Computed values

With transition-state theory on optB88-vdW//r²SCAN+rVV10 (no better than guessing on published processes), we obtain for the initial uptake of MoCl5 after the inhibitor (dimethylamino)trimethylsilane (100 Pa; a layer with a one-molecule gap in each cell wherever it stays) on Mo(110) (clean) vs. a-TiO2 (4.1 OH nm⁻²) (precursor at 10 Pa) (remark: r2SCAN+rVV10 missed its lab check on sticking probabilities; first steps on ideal surfaces, not a film's selectivity; one patch of a glass that a learned potential made; this approach missed its lab check on selectivity; uptake on Mo(110) may be too high; uptake on TiO2 is rough) a log10 of the uptake rate on Mo(110) over that on TiO2 (250 °C) of 0.0, a log10 of the uptake rate on Mo(110) over that on TiO2 (400 °C) of 0.3 and a log10 of the uptake rate on Mo(110) over that on TiO2 (550 °C) of 1.0.